Computed values

N4Y3Zr2 [No. 164], neutral point defect V_N (site 2 of 2), 36-atom cell, from the pure elements by r²SCAN+SOC => ΔE_f 4.2 eV
AgPd14Sc [No. 123], neutral point defect V_Pd (site 5 of 5), 32-atom cell, from the pure elements by HSE06 (remark: doubtful: it includes the strain energy of another functional's geometry) => ΔE_f 1.3 eV
LiSc2BiO6 [R3], neutral Cu interstitial, 40-atom cell, from the pure elements by r²SCAN => ΔE_f 0.3 eV
Bi3NbO7 [No. 20], neutral point defect V_Nb, 44-atom cell, from the pure elements by SevenNet-l3i5 (machine-learned potential) => ΔE_f 12.0 eV
AlC2Nb2W [No. 186], neutral point defect Al_W, 48-atom cell, from the pure elements by GGA-PBEsol => ΔE_f 0.7 eV
Rh3Ta4 [No. 191], neutral point defect O_i, 28-atom cell, Ta-rich by r²SCAN => ΔE_f -2.8 eV
ordered Hf0.6Zr0.4S0.2Se1.8 [No. 156], neutral point defect Zr_Hf (site 1 of 3), 45-atom cell, from the pure elements by HSE06+D3(BJ) (remark: doubtful: it includes the strain energy of another functional's geometry) => ΔE_f 0.0 eV
Au2Cu [No. 189], neutral point defect N_i, 27-atom cell, Au-rich by r²SCAN+SOC (remark: doubtful: it includes the strain energy of another functional's geometry) => ΔE_f 2.9 eV
MgZn2WO6 [R3], neutral Zn vacancy (6-fold site), 40-atom cell, from the pure elements by HSE06 (remark: doubtful: it includes the strain energy of another functional's geometry) => ΔE_f 6.4 eV
H2Ti6O13 [C2/m], neutral O vacancy (site 4 of 7), 42-atom cell, from the pure elements by HSE06 (remark: doubtful: the cell isn't fully relaxed) => ΔE_f 5.1 eV
ordered W0.75Mo1.25N [No. 25], neutral point defect V_W (site 1 of 3), 24-atom cell, from the pure elements by GGA-PBEsol => ΔE_f 0.9 eV
CuPd14Ta [No. 123], neutral point defect V_Pd (site 3 of 5), 32-atom cell, from the pure elements by HSE06 (remark: doubtful: it includes the strain energy of another functional's geometry) => ΔE_f 1.6 eV
BrH4P [No. 129], neutral point defect V_Br, 48-atom cell, from the pure elements by vdW-DF-cx (remark: doubtful: it includes the strain energy of another functional's geometry) => ΔE_f 3.9 eV
MoSe10Ta4 [No. 8], neutral point defect V_Ta (site 1 of 4), 45-atom cell, from the pure elements by rVV10 (remark: doubtful: it relaxed to a cell whose proportions differ from the given one's by over 8%) => ΔE_f 3.7 eV
ordered In0.75Ga0.25As [No. 6], neutral point defect As_i, 32-atom cell, from the pure elements by vdW-DF2 (remark: doubtful: it includes the strain energy of another functional's geometry) => ΔE_f 3.2 eV
Ag3AlZn3 [No. 176], neutral point defect Al_Zn, 28-atom cell, from the pure elements by r²SCAN (remark: doubtful) => ΔE_f 0.1 eV
ordered PbS0.75Se0.25 [No. 2], neutral point defect Se_S (site 2 of 4), 32-atom cell, from the pure elements by r²SCAN+rVV10 => ΔE_f 0.2 eV
Ga4P3Sb [R3m], neutral P vacancy (site 2 of 3), 32-atom cell, from the pure elements by PET-OMat-S (machine-learned potential) => ΔE_f 3.0 eV
SrRh2Zn2 [I4/mmm], neutral Rh vacancy (4-fold site), 30-atom cell, from the pure elements by r²SCAN => ΔE_f 0.5 eV
MoS5SeTa2, neutral point defect V_Se in a sheet, 36-atom cell, from the pure elements by r²SCAN => ΔE_f 2.0 eV
CdF6K2Na [No. 87], neutral point defect H_i, 30-atom cell, from the pure elements by PET-MAD-S 1.6 (machine-learned potential) => ΔE_f -3.1 eV
HN2P [No. 19], neutral point defect V_N (2-fold site), 32-atom cell, from the pure elements by r²SCAN => ΔE_f 3.3 eV
Nb5Ta2 [No. 12], neutral point defect V_Nb (next to 5 Nb and 3 Ta), 28-atom cell, Nb-rich by mBEEF (remark: doubtful: it includes the strain energy of another functional's geometry) => ΔE_f 3.1 eV
Al7As5P2 [No. 8], neutral point defect V_As (site 3 of 5), 42-atom cell, from the pure elements by GGA-PBEsol => ΔE_f 3.8 eV
Zr2PdZn2 [P4/mbm], neutral Zn-on-Pd antisite, 30-atom cell, from the pure elements by r²SCAN => ΔE_f 0.7 eV
As5Ga7Sb2 [No. 1], neutral point defect V_Sb (site 2 of 2), 28-atom cell, from the pure elements by optB88-vdW (remark: doubtful: it includes the strain energy of another functional's geometry) => ΔE_f 1.8 eV
In2Ga6N7As [P3m1], neutral In vacancy (site 1 of 2), 48-atom cell, from the pure elements by GGA-PBEsol => ΔE_f 4.9 eV
Rb2PdI2Br4 [I4/mmm], neutral I-on-Br antisite, 36-atom cell, from the pure elements by AM05 (remark: doubtful: it includes the strain energy of another functional's geometry) => ΔE_f 0.4 eV
CsCuLa2Se4 [No. 63], neutral point defect La_i, 32-atom cell, from the pure elements by r²SCAN => ΔE_f 1.8 eV
Ti5B2Se [I4/mcm], neutral Se-on-Ti antisite (3-fold site), 32-atom cell, from the pure elements by PET-OMat-S (machine-learned potential) => ΔE_f 1.6 eV
Ga2RhSc4Zn [No. 166], neutral point defect V_Zn, 32-atom cell, from the pure elements by GGA-PBEsol => ΔE_f 1.4 eV
AlBAs2 [P1], neutral Al-on-B antisite (site 1 of 3), 24-atom cell, from the pure elements by GGA-PBEsol => ΔE_f -0.5 eV